Calculations on Mn8PdRu3 in P4/mmm with DFT-PBEsol (remark: doubtful; without LO-TO splitting) yield a top zone-centre optical mode of 285 cm-1.

With DFT (LDA), we obtain for a sheet of MgCl2 (-0.5% biaxial strain in its plane) (remark: without LO-TO splitting) a top zone-centre optical mode of 411 cm-1.

Calculations on Mg2ScNi9 in R-3m with PET-OMat-S (machine-learned potential) (remark: without LO-TO splitting) yield a top zone-centre optical mode of 363 cm-1.

Calculations on Ag2AuSn in P3m1 with PET-OMat-S (machine-learned potential) (remark: without LO-TO splitting) yield a top zone-centre optical mode of 148 cm-1.